DFT results

NbN [Fm-3m], [100] tensile test at a constant confining pressure of 4 GPa, other stresses relaxed, stress and strain measured from the hydrostatically compressed state
functional: DFT-r2SCAN
remark: in r2SCAN the structure is unstable, or nearly so, even before it's strained
separation of the niobium–nitrogen neighbours most extended by the load at 0% applied tensile strain: 2.197 Å
separation of the niobium–nitrogen neighbours most extended by the load at 1% applied tensile strain: 2.219 Å
separation of the niobium–nitrogen neighbours most extended by the load at 2.5% applied tensile strain: 2.252 Å
separation of the niobium–nitrogen neighbours most extended by the load at 5% applied tensile strain: 2.307 Å
separation of the niobium–nitrogen neighbours most extended by the load at 7.5% applied tensile strain: 2.362 Å
separation of the niobium–nitrogen neighbours most extended by the load at 10% applied tensile strain: 2.416 Å